First-principles data

Zr3V2Si3 [P63/mcm]; PBEsol; total magnetic moment per atom 0.0 μB per atom
CsYCdSe$_3$ [Cmcm, orthorhombic]; r2SCAN+rVV10; static k value 11
sodium metavanadate [R3c, rhombohedral]; r2SCAN, static, by perturbation theory; static Kurtz–Perry coefficient d$_{KP}$ 22.87 pm/V; static SHG coefficient d for parallel polarizations in the optimal direction 29.07 pm/V
Zr$_3$Te [I$\bar{4}$, tetragonal]; PBEsol; atomic volume 22 Å³/atom